DFT results

At the HSE06 level, the V_Al-N_O associate in theta-alumina (defect charge +3, electron spin 1/2, Al site with 4 bonds to O averaging 1.77 Å plus O site with 3 bonds to Al averaging 1.83 Å, symmetry close to Cs) shows a spin population summed over all Al atoms of 0.02 electrons, a spin population summed over all N atoms of 0.50 electrons and a spin population summed over all O atoms of 0.48 electrons.